First-principles data

compound  symmetry  system  functional  remark  result
Si-XII  -  (101̄1)-oriented surface, 10.5 Å film with H-terminated surfaces  LDA  -  ionization energy 4.42 eV
TaSi₅C₆  P3m1  B_C (site 3 of 6), 1 of 24 replaced  r²SCAN  -  substitution energy 2.01 eV
rocksalt EuO  -  (110)-oriented surface, slab thickness = 7.0 Å  r²SCAN  doubtful: it includes the strain energy of another functional's geometry  surface energy 1.10 J/m2
marcasite FeTe₂  Pnnm  (001)-oriented surface, slab thickness = 9.6 Å  PBEsol  -  work function 4.68 eV